DFT results

Crystal; Case; Theory; Remark; Result
(101) surface of α-cristobalite SiO2 with a single-silanol density of 4.9 nm⁻²; "N atom (in a molecule with no bond to the surface; bonded to H and 2 Si; accepting an H bond from O) of intact adsorbed SiMe3(NHSiMe3), coverage 0.61 per nm²"; r2SCAN ΔSCF on r2SCAN+rVV10 geometries; its lab check passed, but had no case like this; N 1s XPS peak position on a binding-energy scale zeroed at the adsorbate-free surface's vacuum level and calibrated with one measured line 403.58 eV
V_O filled by two H in low-density amorphous InGaZnO4 (mass density 4.75 g/cm³); mean over sites; HSE06 + transition-state theory with r2SCAN prefactors; "a learned potential made the glass; not checked against measurements; a larger cell would probably lower r2SCAN's barrier at some sites"; "log10 of the lowest-barrier hop rate per second, two H on metals → H2, charge 0, 100 °C -3.5; log10 of the lowest-barrier hop rate per second, two H on metals → H2, charge 0, 250 °C 1.3; log10 of the lowest-barrier hop rate per second, two H on metals → H2, charge 0, 400 °C 4.1"